Calculated properties

| Formula | Functional | Remark | Thermodynamic threshold (T = 0 K) [eV] |
|---|---|---|---|
| gas-phase dissociative ionization e⁻ + GeMe2(iPr) → GeMe(iPr) + CH3⁺ + 2 e⁻ | ωB97M-V//ωB97X-D3(BJ) | not checked against measurements | 11.80 |